B3LYP-D4/C-PCM with 12 explicit outer waters run on [FeCl(H2O)5]2+ (solvent: water), geometry: octahedral, multiplicity: 6 finished: average iron–chlorine bond length = 2.292 angstrom, mean Fe–O(aqua) distance = 2.071 angstrom, no. of H-bonds donated to outer H₂O = 10, no. of H-bonds accepted from outer H₂O = 1
B3LYP-D4/C-PCM with 12 explicit outer waters run on [FeCl3(OH)]⁻ anion in water, tetrahedral, sextet finished: average iron–chlorine bond length = 2.255 angstrom, mean Fe–O(hydroxido) bond length = 1.829 angstrom, no. of H-bonds donated to outer H₂O = 1, no. of H-bonds accepted from outer H₂O = 5